rhombohedral RaSrSTe (space group R3m), uniaxial strain ε = +3% along [0001]; PBEsol; E(ε) − E(0): 4.282 meV/atom; uniaxial stress (tension positive): 1.354 GPa
3R-tungsten diselenide (space group R3m), +1% (0001) biaxial strain; optB88-vdW; E(ε) − E(0): 2.632 meV/atom; average in-plane stress (tensile positive): 1.936 GPa
Al3BP3As (space group Pmm2), +1% biaxial strain in the (001) plane, other dimensions held; PBEsol; E(ε) − E(0): 2.283 meV/atom; average in-plane stress (tensile positive): 1.980 GPa
tetragonal Ag$_{2}$HgGeTe$_{4}$ (space group I$\bar{4}$), -1.5% (001) biaxial strain; SG4; E(ε) − E(0): 1.735 meV/atom; average in-plane stress (tensile positive): -0.598 GPa
tetragonal Na$_{2}$GeMoN$_{4}$ (space group I$\bar{4}$), uniaxial strain ε = -0.8% along [001]; PBEsol; E(ε) − E(0): 0.146 meV/atom; uniaxial stress (tension positive): -0.410 GPa
tetragonal barium antimonate (BaSb$_{2}$O$_{6}$) (space group P4/mmm), +1% (001) biaxial strain; HSE06; E(ε) − E(0): 3.095 meV/atom; average in-plane stress (tensile positive): 3.522 GPa
rhombohedral ordered Cd$_{0.5}$Hg$_{0.5}$S$_{0.5}$Te$_{0.5}$ (space group R3m), -3.6% (10$\bar{1}$0) biaxial strain, out-of-plane dimension fixed; MACE-MPA-0 (machine-learned potential); E(ε) − E(0): 24.66 meV/atom; average in-plane stress (tensile positive): -3.689 GPa
monoclinic ordered Ac$_{2}$Se$_{1.5}$S$_{0.5}$Te (space group Cm), ε = +1% along [010], all other strain components zero; r2SCAN; E(ε) − E(0): 0.796 meV/atom; uniaxial stress (tension positive): 0.722 GPa
orthorhombic Cs$_{2}$TiSe$_{3}$ (space group Cmcm), -1% (010) biaxial strain; r2SCAN; E(ε) − E(0): 0.994 meV/atom; average in-plane stress (tensile positive): -0.454 GPa
Cd2Fe3Si (space group R-3m), +2.4% biaxial strain in the (0001) plane; HSE12s (remark: doubtful); E(ε) − E(0): 10.90 meV/atom
monoclinic aluminum selenide (Al$_{2}$Se$_{3}$) (space group Cc), -2% (001) biaxial strain; r2SCAN+rVV10; E(ε) − E(0): 5.367 meV/atom; average in-plane stress (tensile positive): -1.855 GPa
ZrTiO4 (space group C2), +1.5% biaxial strain in the (001) plane; rigid-ion Morse (force field) (remark: doubtful); E(ε) − E(0): 7.074 meV/atom; average in-plane stress (tensile positive): 5.792 GPa
trigonal BaTiP$_{2}$S$_{8}$ (space group P$\bar{3}$), +1.5% (0001) biaxial strain; vdW-DF-C09; E(ε) − E(0): 3.095 meV/atom; average in-plane stress (tensile positive): 1.531 GPa
In4P2AsSb (space group P3m1), -2% biaxial strain in the (0001) plane; GFN1-xTB (tight binding); E(ε) − E(0): 6.915 meV/atom; average in-plane stress (tensile positive): -1.864 GPa
barium nickel trioxide (space group P63mc), +2% (0001) biaxial strain; PBEsol; E(ε) − E(0): 6.510 meV/atom; average in-plane stress (tensile positive): 3.822 GPa
rhombohedral ordered HgSe$_{0.8}$Te$_{0.2}$ (space group R3m), uniaxial strain ε = +2.4% along [0001]; SevenNet-0 (machine-learned potential); E(ε) − E(0): 2.029 meV/atom; uniaxial stress (tension positive): 0.864 GPa
monoclinic InSbS$_{4}$ (space group P2/m), uniaxial strain ε = -1% along [010]; optPBE-vdW; E(ε) − E(0): 0.779 meV/atom; uniaxial stress (tension positive): -0.992 GPa
rhombohedral ordered AlP$_{0.5}$As$_{0.25}$Sb$_{0.25}$ (space group R3m), +3% (0001) biaxial strain; LDA; E(ε) − E(0): 19.22 meV/atom; average in-plane stress (tensile positive): 4.377 GPa
orthorhombic SrMg$_{2}$Ti$_{2}$O$_{7}$ (space group Imm2), uniaxial strain ε = -3% along [100]; PBEsol; E(ε) − E(0): 6.846 meV/atom; uniaxial stress (tension positive): -6.109 GPa
Sn3TeSe5 (space group R3), +1.5% biaxial strain in the (0001) plane, other dimensions held; r2SCAN+rVV10; E(ε) − E(0): 4.973 meV/atom; average in-plane stress (tensile positive): 1.864 GPa
monoclinic Cs$_{2}$MoO$_{2}$S$_{2}$ (space group C2/c), -3.6% (001) biaxial strain; PBEsol; E(ε) − E(0): 6.998 meV/atom; average in-plane stress (tensile positive): -1.176 GPa
WC-type zirconium monosulfide, +1% (10$\bar{1}$0) biaxial strain; PET-OMAD-S (machine-learned potential); E(ε) − E(0): 2.975 meV/atom; average in-plane stress (tensile positive): 2.780 GPa
monoclinic ordered Sn$_{0.5}$Si$_{0.125}$Ge$_{0.375}$ (space group Cm), uniaxial strain ε = +0.5% along [001]; PBEsol; E(ε) − E(0): 0.148 meV/atom; uniaxial stress (tension positive): 0.375 GPa
rhombohedral H$_{6}$O$_{2}$ICl (space group R3m), -3% (0001) biaxial strain; LDA (remark: doubtful: it relaxed to a cell whose proportions differ from the given one's by over 8%); E(ε) − E(0): 2.517 meV/atom; average in-plane stress (tensile positive): -1.038 GPa